{"formula": "Ba2ZnGe2OS6", "sg": "P-42_1m, #113", "xc": "DFT (r2SCAN)", "magnetic moment per atom [μB per atom]": 0.00}
{"formula": "MgBe2S3", "sg": "R3m, #160", "xc": "hybrid DFT (HSE06)", "magnetic moment per atom [μB per atom]": 0.00}
{"formula": "LuCuS2", "sg": "P3m1, #156", "xc": "DFT (PBEsol)", "magnetic moment per atom [μB per atom]": 0.00}
{"formula": "Mn2GeO6", "sg": "P-31m", "xc": "DFT (r2SCAN)", "magnetic moment per atom [μB per atom]": 0.00}
{"formula": "GaAlSb2", "sg": "I-42d, #122", "xc": "HSE06+D3", "magnetic moment per atom [μB per atom]": 0.00}
{"formula": "Ti4TaC4", "sg": "I4/m, #87", "xc": "DFT (r2SCAN)", "magnetic moment per atom [μB per atom]": 0.00}
{"formula": "BaAl4", "sg": "I4/mmm, #139", "xc": "DFT (r2SCAN)", "magnetic moment per atom [μB per atom]": 0.00}
{"formula": "LiMnVO4", "sg": "Cmcm, #63", "xc": "r2SCAN+U", "magnetic moment per atom [μB per atom]": 0.00}